According to PBEsol, AuO2Rh in R-3m (remark: without LO-TO splitting) has an ω_max(Γ) of 639 cm⁻¹.
At the MACE-MPA-0 (machine-learned potential) level, NaSbSr in P63/mmc (remark: without LO-TO splitting) shows an ω_max(Γ) of 147 cm⁻¹.
At the PET-OMat-S (machine-learned potential) level, AlMg8 in I4/mmm (remark: without LO-TO splitting) shows an ω_max(Γ) of 242 cm⁻¹.
According to SevenNet-0 (machine-learned potential), CoCu8 in I4/mmm (remark: without LO-TO splitting) has an ω_max(Γ) of 209 cm⁻¹.
At the PBEsol level, Ba2NbO6Sc in Amm2 (-1.5% biaxial strain in the (010) plane) (remark: without LO-TO splitting) shows an ω_max(Γ) of 774 cm⁻¹.
According to MACE-MPA-0 (machine-learned potential), Sc2InTe in R-3m (remark: without LO-TO splitting) has an ω_max(Γ) of 202 cm⁻¹.
At the r2SCAN level, CoIrLa in Imma (at 10 GPa) (remark: without LO-TO splitting) shows an ω_max(Γ) of 244 cm⁻¹.
According to SevenNet-l3i5 (machine-learned potential), ScCr2B6 in P6/mmm (remark: without LO-TO splitting) has an ω_max(Γ) of 971 cm⁻¹.
According to r2SCAN+D3(BJ), C13H10N4S5 in C2 (at 0.5 GPa) (remark: without LO-TO splitting) has an ω_max(Γ) of 3410 cm⁻¹.
At the r2SCAN+D3(BJ) level, C13H12N2O2 in P-1 (at 2 GPa) (remark: without LO-TO splitting) shows an ω_max(Γ) of 3234 cm⁻¹.
According to PET-OMat-S (machine-learned potential), Al3GaNb4Ru4Ti4 in P-43m (remark: without LO-TO splitting) has an ω_max(Γ) of 327 cm⁻¹.
At the PET-MAD-S 1.6 (machine-learned potential) level, GePZr3 in Cmcm (remark: doubtful: it relaxed to a cell whose proportions differ from the given one's by over 8%; without LO-TO splitting) shows an ω_max(Γ) of 465 cm⁻¹.
At the MACE-MPA-0 (machine-learned potential) level, AuGaHf in P-62m (remark: without LO-TO splitting) shows an ω_max(Γ) of 179 cm⁻¹.
According to SevenNet-l3i5 (machine-learned potential), Co5Nb4V in P4/mmm (remark: without LO-TO splitting) has an ω_max(Γ) of 215 cm⁻¹.
At the PET-OMAD-S (machine-learned potential) level, Be2KPb2Rb3 in Pm (remark: without LO-TO splitting) shows an ω_max(Γ) of 545 cm⁻¹.
According to GFN1-xTB (tight binding), SnGe11 in C222 (remark: without LO-TO splitting) has an ω_max(Γ) of 232 cm⁻¹.